When a-(SiO$_{2}$)$_{0.866}$(MgO)$_{0.103}$(P$_{2}$O$_{5}$)$_{0.031}$ is calculated with r²SCAN+rVV10 (remark: a learned potential made the glass), the density is 2.316 g/cm³, the Young's modulus E is 63.9 GPa, the average number of nearest neighbors per cation is 4.05, the mean bond length is 1.662 Å and the energy of formation ΔE$_{f}$ is -2.91 eV atom⁻¹. We ran r²SCAN+rVV10 on a-Si$_{0.4}$Al$_{0.31}$Hf$_{0.29}$O$_{1.581}$N$_{0.176}$ (remark: a learned potential made the glass) and found that its density is 4.770 g/cm³, its Young's modulus E is 114 GPa, its average number of nearest neighbors per cation is 4.67, its mean bond length is 1.861 Å and its energy of formation ΔE$_{f}$ is -3.02 eV atom⁻¹. We ran r²SCAN+rVV10 on a-Ga$_{24}$Sb$_{18}$Te$_{25}$Se$_{33}$ (at.%) (remark: a learned potential made the glass) and found that its density is 5.197 g/cm³, its Young's modulus E is 26.3 GPa, its average atomic coordination is 2.95, its mean bond length is 2.611 Å and its energy of formation ΔE$_{f}$ is -0.330 eV atom⁻¹. When a-(ZnO)$_{0.66}$(SiO$_{2}$)$_{0.26}$(WO$_{3}$)$_{0.08}$ is calculated with r²SCAN+rVV10 (remark: a learned potential made the glass), the density is 4.700 g/cm³, the Young's modulus E is 73.3 GPa, the average number of nearest neighbors per cation is 4.26, the mean bond length is 1.885 Å and the energy of formation ΔE$_{f}$ is -2.11 eV atom⁻¹. When a-(HfO$_{2}$)$_{0.53}$(SrO)$_{0.47}$ is calculated with r²SCAN+rVV10 (remark: a learned potential made the glass), the density is 6.837 g/cm³, the Young's modulus E is 83.5 GPa, the average number of nearest neighbors per cation is 6.13, the mean bond length is 2.321 Å and the energy of formation ΔE$_{f}$ is -3.52 eV atom⁻¹. We ran r²SCAN on amorphous Ti$_{56}$Ni$_{24}$Al$_{20}$ alloy (at.%) (remark: a learned potential made the glass) and found that its density is 5.092 g/cm³, its average atomic coordination is 12.3, its mean bond length is 2.776 Å and its energy of formation ΔE$_{f}$ is -0.258 eV atom⁻¹. When a-Ge$_{6}$Si$_{11}$Sb$_{6}$Te$_{77}$ (at.%) is calculated with r²SCAN+rVV10 (remark: a learned potential made the glass), the density is 5.253 g/cm³, the Young's modulus E is 19.2 GPa, the average atomic coordination is 2.52, the mean bond length is 2.704 Å and the energy of formation ΔE$_{f}$ is 0.0538 eV atom⁻¹. When amorphous Zr58La30Si12 oxide is calculated with r²SCAN+rVV10 (remark: a learned potential made the glass), the density is 5.434 g/cm³, the Young's modulus E is 113 GPa, the average number of nearest neighbors per cation is 6.35, the mean bond length is 2.211 Å and the energy of formation ΔE$_{f}$ is -3.63 eV atom⁻¹. We ran r²SCAN+rVV10 on a-Ge$_{22}$Sb$_{22}$Te$_{56}$ (at.%) (remark: a learned potential made the glass) and found that its density is 5.697 g/cm³, its Young's modulus E is 24.5 GPa, its average atomic coordination is 2.78, its mean bond length is 2.817 Å and its energy of formation ΔE$_{f}$ is 0.0324 eV atom⁻¹. When amorphous Fe$_{67}$Y$_{21}$Co$_{12}$ alloy (at.%) is calculated with r²SCAN (remark: a learned potential made the glass), the density is 6.566 g/cm³, the mean bond length is 2.778 Å and the energy of formation ΔE$_{f}$ is 0.0865 eV atom⁻¹. When a-(Ta$_{2}$O$_{5}$)$_{0.695}$(MgO)$_{0.203}$(HfO$_{2}$)$_{0.102}$ is calculated with r²SCAN+rVV10 (remark: a learned potential made the glass), the density is 7.159 g/cm³, the Young's modulus E is 90.1 GPa, the average number of nearest neighbors per cation is 5.57, the mean bond length is 1.976 Å and the energy of formation ΔE$_{f}$ is -3.07 eV atom⁻¹. We ran a learned potential on amorphous Sb17As6Se64.7S12.3 and found that its density is 4.459 g/cm³ and its number density (ρ$_{N}$) is 33.47 atoms/nm³. We ran r²SCAN+rVV10 on a-Ge$_{39}$Si$_{30}$Se$_{31}$ (at.%) (remark: a learned potential made the glass) and found that its density is 4.180 g/cm³, its Young's modulus E is 57.6 GPa, its average atomic coordination is 3.38, its mean bond length is 2.411 Å and its energy of formation ΔE$_{f}$ is -0.0298 eV atom⁻¹. We ran r²SCAN+rVV10 on a-Ge$_{32}$Te$_{36}$Se$_{32}$ (at.%) (remark: a learned potential made the glass) and found that its density is 4.915 g/cm³, its Young's modulus E is 20.0 GPa, its average atomic coordination is 2.65, its mean bond length is 2.533 Å and its energy of formation ΔE$_{f}$ is -0.0696 eV atom⁻¹. When a-(In$_{2}$O$_{3}$)$_{0.504}$(WO$_{3}$)$_{0.301}$(MgO)$_{0.195}$ is calculated with r²SCAN+rVV10 (remark: a learned potential made the glass), the density is 6.668 g/cm³, the Young's modulus E is 91.7 GPa, the average number of nearest neighbors per cation is 5.54, the mean bond length is 2.089 Å and the energy of formation ΔE$_{f}$ is -2.03 eV atom⁻¹. We ran r²SCAN+rVV10 on a-Ge$_{39}$As$_{22}$Te$_{39}$ (at.%) (remark: a learned potential made the glass) and found that its density is 5.327 g/cm³, its Young's modulus E is 30.5 GPa, its average atomic coordination is 3.01, its mean bond length is 2.606 Å and its energy of formation ΔE$_{f}$ is 0.0775 eV atom⁻¹. We ran r²SCAN+rVV10 on a-As$_{34}$Sb$_{27}$Se$_{39}$ (at.%) (remark: a learned potential made the glass) and found that its density is 5.093 g/cm³, its Young's modulus E is 21.1 GPa, its average atomic coordination is 2.69, its mean bond length is 2.590 Å and its energy of formation ΔE$_{f}$ is -0.0457 eV atom⁻¹. When amorphous Sn53Ga36In11 oxide is calculated with r²SCAN+rVV10 (remark: a learned potential made the glass), the density is 6.187 g/cm³, the Young's modulus E is 127 GPa, the average number of nearest neighbors per cation is 5.44, the mean bond length is 2.025 Å and the energy of formation ΔE$_{f}$ is -1.83 eV atom⁻¹. When a-W$_{62}$P$_{15}$N$_{23}$ (at.%) is calculated with r²SCAN (remark: a learned potential made the glass), the density is 14.54 g/cm³, the average atomic coordination is 9.54, the mean bond length is 2.653 Å and the energy of formation ΔE$_{f}$ is 0.0295 eV atom⁻¹. When amorphous In55Zn28W10Ga7 oxide is calculated with r²SCAN+rVV10 (remark: a learned potential made the glass), the density is 6.563 g/cm³, the Young's modulus E is 92.4 GPa, the average number of nearest neighbors per cation is 5.15, the mean bond length is 2.073 Å and the energy of formation ΔE$_{f}$ is -1.82 eV atom⁻¹. When amorphous Si74P19Ge7 oxide is calculated with r²SCAN+rVV10 (remark: a learned potential made the glass), the density is 2.351 g/cm³, the Young's modulus E is 57.9 GPa, the average number of nearest neighbors per cation is 4.05, the mean bond length is 1.620 Å and the energy of formation ΔE$_{f}$ is -2.73 eV atom⁻¹. We ran r²SCAN+rVV10 on a-Si$_{0.65}$Al$_{0.23}$B$_{0.12}$O$_{0.482}$N$_{0.895}$ (remark: a learned potential made the glass) and found that its density is 2.863 g/cm³, its Young's modulus E is 186 GPa, its average number of nearest neighbors per cation is 3.96, its mean bond length is 1.726 Å and its energy of formation ΔE$_{f}$ is -1.69 eV atom⁻¹. When a-Ge$_{44}$Se$_{56}$ (at.%) is calculated with r²SCAN+rVV10 (remark: a learned potential made the glass), the density is 4.621 g/cm³, the Young's modulus E is 23.4 GPa, the average atomic coordination is 2.87, the mean bond length is 2.464 Å and the energy of formation ΔE$_{f}$ is -0.156 eV atom⁻¹. We ran r²SCAN+rVV10 on amorphous Al78Mg13P9 oxide (remark: a learned potential made the glass) and found that its density is 3.036 g/cm³, its Young's modulus E is 135 GPa, its average number of nearest neighbors per cation is 4.51, its mean bond length is 1.812 Å and its energy of formation ΔE$_{f}$ is -3.11 eV atom⁻¹. When a-(SnO$_{2}$)$_{0.75}$(Ga$_{2}$O$_{3}$)$_{0.175}$(In$_{2}$O$_{3}$)$_{0.075}$ is calculated with r²SCAN+rVV10 (remark: a learned potential made the glass), the density is 6.389 g/cm³, the Young's modulus E is 129 GPa, the average number of nearest neighbors per cation is 5.55, the mean bond length is 2.038 Å and the energy of formation ΔE$_{f}$ is -1.82 eV atom⁻¹. We ran r²SCAN+rVV10 on a-(In$_{2}$O$_{3}$)$_{0.653}$(SiO$_{2}$)$_{0.347}$ (remark: a learned potential made the glass) and found that its density is 5.964 g/cm³, its Young's modulus E is 96.1 GPa, its average number of nearest neighbors per cation is 5.30, its mean bond length is 2.075 Å and its energy of formation ΔE$_{f}$ is -2.05 eV atom⁻¹. We ran r²SCAN+rVV10 on a-Si$_{0.63}$Al$_{0.37}$O$_{0.815}$N$_{0.667}$ (remark: a learned potential made the glass) and found that its density is 2.846 g/cm³, its Young's modulus E is 149 GPa, its average number of nearest neighbors per cation is 4.09, its mean bond length is 1.751 Å and its energy of formation ΔE$_{f}$ is -2.09 eV atom⁻¹. When a-Ag$_{25}$Ga$_{25}$Se$_{50}$ (at.%) is calculated with r²SCAN+rVV10 (remark: a learned potential made the glass), the density is 5.840 g/cm³, the Young's modulus E is 39.1 GPa, the average atomic coordination is 4.16, the mean bond length is 2.594 Å and the energy of formation ΔE$_{f}$ is -0.419 eV atom⁻¹. When a-Sb$_{29}$Te$_{32}$Se$_{10}$S$_{29}$ (at.%) is calculated with r²SCAN+rVV10 (remark: a learned potential made the glass), the density is 4.952 g/cm³, the Young's modulus E is 18.8 GPa, the mean bond length is 2.635 Å and the energy of formation ΔE$_{f}$ is -0.0898 eV atom⁻¹. We ran r²SCAN on amorphous W$_{72}$Cu$_{28}$ alloy (at.%) (remark: a learned potential made the glass) and found that its density is 16.50 g/cm³, its average atomic coordination is 12.5, its mean bond length is 2.788 Å and its energy of formation ΔE$_{f}$ is 0.459 eV atom⁻¹. We ran r²SCAN+rVV10 on a-Al$_{0.61}$Si$_{0.39}$O$_{1.318}$N$_{0.251}$ (remark: a learned potential made the glass) and found that its density is 2.922 g/cm³, its Young's modulus E is 135 GPa, its average number of nearest neighbors per cation is 4.24, its mean bond length is 1.761 Å and its energy of formation ΔE$_{f}$ is -2.75 eV atom⁻¹. When a-Ge$_{29}$Si$_{33}$Se$_{38}$ (at.%) is calculated with r²SCAN+rVV10 (remark: a learned potential made the glass), the density is 3.972 g/cm³, the Young's modulus E is 48.0 GPa, the average atomic coordination is 3.24, the mean bond length is 2.392 Å and the energy of formation ΔE$_{f}$ is -0.0939 eV atom⁻¹.